Within HISS+SOC, CaPtCu4 in P-6m2, no. 187 is found to have an average DOS within approximately ±0.2 eV of the Fermi level of 0.258 states/eV per atom.
AuAg3 in Pmm2, no. 25 was studied in LDA, where its average DOS within approximately ±0.2 eV of the Fermi level equals 0.248 states/eV per atom and its mean carrier speed at the Fermi energy equals 11.45 10⁵ m/s.
Ti2P2TeSe in Imm2, no. 44 was studied in LDA, where its average DOS within approximately ±0.2 eV of the Fermi level equals 0.091 states/eV per atom.
Within r²SCAN, Pd5Hg in Cmmm, no. 65 (same cell size and shape as Pd5Zn) is found to have an average DOS within approximately ±0.2 eV of the Fermi level of 1.054 states/eV per atom.
Within mBEEF, Ge8SiC in Imm2, no. 44 is found to have an average DOS within approximately ±0.2 eV of the Fermi level of 0.033 states/eV per atom.
Within HSE06, Ca2RhCuGa in Imm2 (at 1.5 GPa) is found to have an average DOS within approximately ±0.2 eV of the Fermi level of 0.368 states/eV per atom.
Nb2AuB2 in Cmmm, no. 65 was studied in rev-vdW-DF2, where its average DOS within approximately ±0.2 eV of the Fermi level equals 0.377 states/eV per atom.
Within LDA (VWN), TiRuAuSn in I-4m2 is found to have an average DOS within approximately ±0.2 eV of the Fermi level of 0.867 states/eV per atom and a mean carrier speed at the Fermi energy of 2.390 10⁵ m/s.
MnCo2Pb3 in Cmmm, no. 65 was studied in HSEsol, where its average DOS within approximately ±0.2 eV of the Fermi level equals 0.263 states/eV per atom, its DOS spin polarization near E_F equals 23.94 % and its highest spin moment of any atom equals 4.153 μB.
rutile RuO2 (under biaxial strain of -0.75% in the (001) plane) was studied in r²SCAN+SOC, where its average DOS within approximately ±0.2 eV of the Fermi level equals 0.493 states/eV per atom, its ΔE vs. the undeformed cell equals 1.601 meV/atom and its mean biaxial stress (tension positive) equals -3.418 GPa.
Within vdW-DF2, WPd3 in P6_3/mmc, no. 194 is found to have an average DOS within approximately ±0.2 eV of the Fermi level of 0.840 states/eV per atom.
Sc2Rh3In2 in R-3m, no. 166 was studied in N12, where its average DOS within approximately ±0.2 eV of the Fermi level equals 0.508 states/eV per atom.